Calculated properties

r2SCAN meta-GGA run on GaN (P63mc), wurtzite structure, under a constant hydrostatic pressure of 4 GPa finished: lattice constant a = 3.167 Å, lattice constant c = 5.158 Å
r2SCAN+rVV10 run on tetragonal (P42/nmc) Hf0.5Zr0.5O2 with N on 1.56% of the anion sites and F on 1.56% of the anion sites, stress-free, one quasi-random Hf16Zr16O62NF cell finished: effective coordination number of Hf = 6.6, mean bond length of Hf = 2.136 Å, effective coordination number of Zr = 6.6, mean bond length of Zr = 2.153 Å, effective coordination number of O = 3.3, mean bond length of O = 2.144 Å
r2SCAN+rVV10 run on bare Mo(110), reaction ZnEt2 → ZnEt* + Et* (ZnEt2 = diethylzinc) at a full inhibitor layer of aniline (bound by aniline → C6H6N* + ½ H2; 2.6 per nm²), less one molecule per cell,, 1.54 nm² cell (remark: not checked against measurements; from a constrained structure, not a true saddle) finished: transition-state energy (relative to the separated reactants) = -1.74 eV, activation barrier (from the adsorbed state) = 0.21 eV, shift of the transition-state energy by the inhibitor (inhibited less uninhibited surface, each at its best site) = 0.27 eV
RPBE run on iridium (Fm-3m, #225), [111] tensile test at a constant confining pressure of 8 GPa, other stresses relaxed, stress and strain measured from the hydrostatically compressed state (remark: not checked against measurements; in r2SCAN an instability sets in before the peak) finished: ideal tensile strength (first peak of the true stress) = 50.4 GPa, engineering tensile strain at the peak stress = 17.5 %
transition-state theory on ωB97M-V//r2SCAN+rVV10 run on non-crystalline HfO2 with 6.7 surface OH groups per square nanometer, reaction O-H* + Hf(MeCp)2Me(OMe) → O-Hf(MeCp)2Me* + MeOH (Hf(MeCp)2Me(OMe) = methoxo(methyl)bis(methylcyclopentadienyl)hafnium) at a full inhibitor layer of aniline (bound by aniline + OH* → C6H6N* + H2O; 4.2 per nm²), 1.19 nm² periodic slab, gas held at 10 Pa (remark: not checked against measurements; a surface atom is drawn up, over an unknown barrier; from a constrained structure, not a true saddle; one patch of a glass that a learned potential made; the final products' energy is unknown; with estimated vibrations) finished: log10 of the net rate per site in s⁻¹, ignoring competing reactions (150 °C) = -41.1, log10 of the net rate per site in s⁻¹, ignoring competing reactions (250 °C) = -34.0, log10 of the net rate per site in s⁻¹, ignoring competing reactions (350 °C) = -29.2
r2SCAN meta-GGA run on interstitial F in non-crystalline In-Zn oxide of metal ratio In:Zn = 2:1, q = -1, fluoride, d(F–In) = 2.15 Å, 2.29 Å (remark: a learned potential made the glass) finished: highest harmonic wavenumber of the defect's atoms, with the host held = 358 cm-1, Bader charge of that F = -0.82 e
ωB97M-V//ωB97X-D3(BJ) run on the gas-phase dissociative electron attachment e⁻ + GeH3(iPr) → GeH3⁻ + iPr (remark: not checked against measurements) finished: thermochemical threshold energy at 0 K = 1.36 eV
DD-PBE0 run on H2 as a molecular interstitial in an amorphous oxide with cation composition Ga:Zn = 2:1, E_F at the conduction band minimum, H2 gas reservoir, average for sites adjoining voids (remark: a learned potential made the glass; not checked against measurements) finished: formation energy (charge 0, where H2 stays whole) = 0.12 eV